{"compound": "a-Ge–Se (22 at.% Ge and 78 at.% Se)", "method": "DFT-r2SCAN", "remark": "a learned potential made the glass", "static dielectric constant ε0": 7.60}
{"compound": "a-LaSiOx (La:Si = 60:40)", "method": "DFT-r2SCAN", "remark": "a learned potential made the glass", "static dielectric constant ε0": 16.6}
{"compound": "a-HfTiAlOx (Hf:Ti:Al = 47:27:26)", "method": "DFT-r2SCAN", "remark": "a learned potential made the glass", "static dielectric constant ε0": 18.5}
{"compound": "a-SnZnInGaOx (Sn:Zn:In:Ga = 63:18:14:5)", "method": "DFT-r2SCAN", "remark": "a learned potential made the glass", "static dielectric constant ε0": 15.0}
{"compound": "a-Ge–Si–Sb–Se (12 at.% Ge, 19 at.% Si, 22 at.% Sb and 47 at.% Se)", "method": "DFT-r2SCAN", "remark": "a learned potential made the glass", "static dielectric constant ε0": 13.6}
{"compound": "a-Si-B-Ca-O-N (cation ratio Si:B:Ca = 88:6:6, N/(N+O) = 0.68)", "method": "DFT-r2SCAN", "remark": "a learned potential made the glass", "static dielectric constant ε0": 7.42}
{"compound": "a-SiBC (atomic ratio Si:B:C = 39:16:45, ρ = 2.735 g/cm³)", "method": "DFT-r2SCAN", "remark": "a learned potential made the glass", "static dielectric constant ε0": 13.0}
{"compound": "a-Si-Al-O-N (cation ratio Si:Al = 63:37, N/(N+O) = 0.29)", "method": "DFT-r2SCAN", "remark": "a learned potential made the glass", "static dielectric constant ε0": 6.69}
{"compound": "a-Hf-Y-O-N (cation ratio Hf:Y = 68:32, N/(N+O) = 0.1)", "method": "DFT-r2SCAN", "remark": "a learned potential made the glass", "static dielectric constant ε0": 20.6}
{"compound": "a-Al-Zr-Si-O-N (cation ratio Al:Zr:Si = 70:24:6, N/(N+O) = 0.5)", "method": "DFT-r2SCAN", "remark": "a learned potential made the glass", "static dielectric constant ε0": 14.4}
{"compound": "a-SiCaPOx (Si:Ca:P = 51:31:18)", "method": "DFT-r2SCAN", "remark": "a learned potential made the glass", "static dielectric constant ε0": 6.64}
{"compound": "a-AlHfLaYOx (Al:Hf:La:Y = 44:24:21:11)", "method": "DFT-r2SCAN", "remark": "a learned potential made the glass", "static dielectric constant ε0": 15.7}
{"compound": "a-HfMgLaOx (Hf:Mg:La = 56:30:14)", "method": "DFT-r2SCAN", "remark": "a learned potential made the glass", "static dielectric constant ε0": 17.8}
{"compound": "a-SiLaBaKOx (Si:La:Ba:K = 75:11:8:6)", "method": "DFT-r2SCAN", "remark": "a learned potential made the glass", "static dielectric constant ε0": 7.42}
{"compound": "a-Ge–As–Se (35 at.% Ge, 35 at.% As and 30 at.% Se)", "method": "DFT-r2SCAN", "remark": "a learned potential made the glass", "static dielectric constant ε0": 17.3}
{"compound": "amorphous Al48Zr35La17 oxide", "method": "DFT-r2SCAN", "remark": "a learned potential made the glass", "static dielectric constant ε0": 17.4}